Simulation summary

tetragonal ScRhAuZn [I-4m2, no. 119]; r²SCAN; Sc-site V_zz -1.13 ×10²¹ V/m²; Sc-site field-gradient asymmetry parameter 0.00; absolute value of the nuclear quadrupole coupling constant of scandium 6.00 MHz; frequency of the uppermost Sc NQR line 1.28 MHz; Rh-site V_zz 3.01 ×10²¹ V/m²; Rh-site field-gradient asymmetry parameter 0.00
La8P3SeS4 [R-3m]; r2SCAN+rVV10; absorptive part of the interband relative permittivity at 3 eV 4.8; absorptive part of the interband relative permittivity at 5 eV 6.0
monoclinic C16H20N2 [P21/c, no. 14]; r2SCAN+rVV10; elastic stiffness C44 7.7 GPa; elastic stiffness C55 6.3 GPa; elastic stiffness C66 12.8 GPa; elastic stiffness C15 -0.8 GPa; elastic stiffness C25 -1.4 GPa; elastic stiffness C35 1.4 GPa
BaCa(CO3)2 [P321]; GW (G0W0@r2SCAN); calculated energy gap 7.75 eV
rhombohedral Pb2ZnCoO6 [R3, no. 146]; r2SCAN+U; number of 6s electrons per lead atom in filled states 1.0; centre of gravity of the occupied Pb 6s states with respect to the Fermi energy -7.56 eV; number of 6p electrons per lead atom in filled states 0.9; centre of gravity of the occupied Pb 6p states with respect to the Fermi energy -4.14 eV; number of 3d electrons per zinc atom in filled states 9.9; centre of gravity of the occupied Zn 3d states with respect to the Fermi energy -4.78 eV
tetragonal Y2Ru5SnB2 [P4/mbm, no. 127], 119Sn Mössbauer effect; r²SCAN; isomer shift at Sn nuclei (CaSnO3 or SnO2 standard) 1.35 mm/s; quadrupole splitting ΔE_Q of Sn -1.03 mm/s; Sn-site V_zz 12.5 ×10²¹ V/m²; Sn-site field-gradient asymmetry parameter 0.00
rhombohedral CaCu5In [R-3m, no. 166]; r²SCAN; Ca-3d N(E_F) per eV per Ca atom 0.35; Cu-3d N(E_F) per eV per Cu atom 0.11; In-5s N(E_F) per eV per In atom 0.060; In-5p N(E_F) per eV per In atom 0.75
monoclinic BiGaTe [Pm, no. 6]; r2SCAN+rVV10; band gap pressure coefficient -124 meV/GPa; calculated band gap volume deformation potential 2.51 eV; calculated V(∂E_g^dir/∂V) 1.80 eV; bulk modulus (K) 20.3 GPa
tetragonal Cu2MnSnTe4 [I-42m, no. 121]; r2SCAN+rVV10 shifted to the HSE06 gap; calculated absorption onset energy minus bandgap 0.04 eV; threshold energy for direct absorption of 10 per micrometer 1.33 eV; 589 nm absorption coefficient due to k-conserving transitions 19 per μm; ideal solar conversion efficiency of a 0.5 micron thick PV cell without phonon-assisted absorption 25.4 %
triclinic C13H11ClN2O2 [P-1, no. 2]; r2SCAN+rVV10; energy above the convex hull 335 meV/atom; atomization energy per atom 5.00 eV per atom; ρ_calc 1.50 g cm⁻³
orthorhombic BaCa3Rh [Pmma, no. 51]; r²SCAN; magnetic moment per atom 0.12 Bohr magnetons per atom
monoclinic Ca2CuRh3O8 [Cm, no. 8]; HSE06; calculated energy gap 0.83 eV
trigonal Ti3Ni2Au [P-3m1, no. 164]; r²SCAN; mean atoms-in-molecules (AIM) charge on Ti 1.24 e; mean atoms-in-molecules (AIM) charge on Ni -1.09 e; mean atoms-in-molecules (AIM) charge on Au -1.53 e
monoclinic Ti2Nb8Rh [C2/m, no. 12]; r²SCAN; absorptive part of the interband relative permittivity at 3 eV 18; absorptive part of the interband relative permittivity at 5 eV 15
trigonal Eu3Co2H12 [P-3m1, no. 164]; r²SCAN; site-resolved magnetic moment (Co) 0.14 μB
hexagonal Y10Al3Bi3 [P-62m, no. 189]; r²SCAN; elastic stiffness C11 130 GPa; elastic stiffness C12 40.3 GPa; elastic stiffness C13 28.5 GPa; elastic stiffness C33 101 GPa; elastic stiffness C44 40.4 GPa